Calculated properties

## amorphous phase of InGaZnO₄ (270 K/ps quench), H atom (of a hydroxyl; nearest O at 0.975 and 2.08 Å; its O has Zn at 2.00 Å (which has 5 O), Ga at 2.05 Å (6 O), In at 2.25 Å (6 O)) at interstitial H (charge -1; as a hydroxyl; nearest metals Zn at 2.5 Å, Ga at 2.8 Å, In at 2.9 Å, Zn at 3.0 Å and Ga at 3.1 Å)
LAK on r2SCAN geometries results
remark: such values missed their lab check, which had only other elements; a learned potential made the glass; metals trap two of the electrons, and in HSE06 such forms are almost never as stable as charge +1; includes a lasting rearrangement of the glass
²H QCC (C_Q): 0.267 MHz
asymmetry parameter of the nuclear quadrupole interaction: 0.00